MACE-MPA-0 (machine-learned potential) gives the (100) surface of tetragonal Mo1 Nb7 (space group I4/mmm) (9.2 Å slab) a surface energy γ of 2.14 J m⁻².
HISS gives the (11-20) surface of PbSnO3 (space group R-3c) (8.7 Å film) a conduction band minimum below the vacuum level of 3.48 eV.
r2SCAN+D3(BJ) predicts that trigonal ordered PtS₀.₂Se₁.₈ (space group P3m1) has a cell parameter a of 3.710 Å and a c-axis length of 26.14 Å.
r2SCAN+rVV10 predicts that Sn incorporated on the Si sublattice (SnSi) in tetragonal Ga1 Ir2 Ni4 Si1 (space group P4̄m2) (on 1 of 4 sublattice sites) has a N(E) within ~0.4 eV of EF of 0.738 states/eV per atom, a degree of spin polarisation around EF of -49.23 %, a net spin magnetic moment per cell of 10.36 μ_B and a highest spin magnetic moment among all atomic sites of 0.791 μ_B.